First-principles data

RPBE//r2SCAN+rVV10 gives the ligand transfer F* + HCl → Cl* + HF, which hands Cl to the added Hf atom (originally bonded to 6 F) on (100) HfF<sub>4</sub> with one additional HfF<sub>4</sub> unit (1.52 nm^2 surface supercell) (remark: not checked against measurements) an E(most strongly bound state found) − E(separated reactants) of -0.11 eV and a ΔE<sub>r</sub> from the lowest-energy bound state found to the separated products of 0.46 eV.
HSE06-D3(BJ)//r2SCAN+rVV10 predicts that the ligand transfer F* + SiHCl(CH3)2 → Cl* + SiHF(CH3)2, which hands Cl to a top In atom (originally bonded to 6 F) on InF<sub>3</sub>(01-12) facet (1.17 nm^2 surface supercell) (remark: not checked against measurements) has an E(most strongly bound state found) − E(separated reactants) of -1.26 eV and a ΔE<sub>r</sub> from the lowest-energy bound state found to the separated products of 0.52 eV.
HSE06-D3(BJ)//r2SCAN+rVV10 gives the ligand transfer F* + SiBr(CH3)3 → Br* + SiF(CH3)3, which hands Br to a top Ga atom (originally bonded to 3 F and 2 O) on fluorinated β-Ga<sub>2</sub>O<sub>3</sub>(010) with 11.6×10¹⁴ F/cm² (1.37 nm^2 surface supercell) (remark: not checked against measurements; the surface is metastable, as it has a lower form) an E(most strongly bound state found) − E(separated reactants) of -2.17 eV.
HSE06-D3(BJ)//r2SCAN+rVV10 predicts that the ligand transfer F* + BCl3 → Cl* + BFCl2, which hands Cl to a top Ca atom (originally bonded to 7 F) on CaF<sub>2</sub>(111) facet (1.52 nm^2 surface supercell) (remark: not checked against measurements) has an E(most strongly bound state found) − E(separated reactants) of -2.24 eV and a ΔE<sub>r</sub> from the lowest-energy bound state found to the separated products of 1.37 eV.
r2SCAN+rVV10 predicts that the ligand transfer F* + BCl3 → Cl* + BFCl2, which hands Cl to a top Zn atom (originally bonded to 4 F and 1 O; already with 1 Cl in place of as many F) on fluorinated w-ZnO(10-10) (11.9 F/nm²) (1.34 nm^2 surface supercell) (remark: not checked against measurements; the surface is metastable, as it has a lower form) has an E(most strongly bound state found) − E(separated reactants) of -2.06 eV and a ΔE<sub>r</sub> from the lowest-energy bound state found to the separated products of 1.02 eV.
r2SCAN+rVV10 gives the ligand transfer F* + BBr3 → Br* + BFBr2, which hands Br to a top Sc atom (originally bonded to 5 F) on fivefold site of ScF<sub>3</sub>(100) (1.62 nm^2 surface supercell) (remark: not checked against measurements) an E(most strongly bound state found) − E(separated reactants) of -2.37 eV and a ΔE<sub>r</sub> from the lowest-energy bound state found to the separated products of 1.64 eV.
r2SCAN+rVV10 gives the ligand transfer F* + SiHCl(CH3)2 → Cl* + SiHF(CH3)2, which hands Cl to a top Ga atom (originally bonded to 5 F) on fivefold site of GaF<sub>3</sub>(01-12) (2.01 nm^2 surface supercell) (remark: not checked against measurements) an E(most strongly bound state found) − E(separated reactants) of -2.05 eV.
r2SCAN+rVV10 predicts that the ligand transfer F* + AlCl3 → Cl* + AlFCl2, which hands Cl to a top Zn atom (originally bonded to 5 F) on ZnF2(110) (1.65 nm² cell) (remark: not checked against measurements) has an E(most strongly bound state found) − E(separated reactants) of -3.46 eV and a ΔE<sub>r</sub> from the lowest-energy bound state found to the separated products of 2.98 eV.